Q: What does r2SCAN meta-GGA give for ZrIrP [Pnma]?
A: The calculated density is 11.32 g/cm³, the energy relative to competing phases is -65 meV atom⁻¹, the energy of cohesion is 6.66 eV/atom and the density of states at the Fermi level is 0.13 per eV per atom.